Simulation summary

| Crystal | Space group | Case | Functional | Remark | Calculated band gap [eV] |
|---|---|---|---|---|---|
| Hf3ZrS2Se6 | P3m1 | on the lattice of Hf3TiS2Se6 | rev-vdW-DF2 | doubtful: the gap is so narrow that the bands may be crossed or inverted | 0.09 |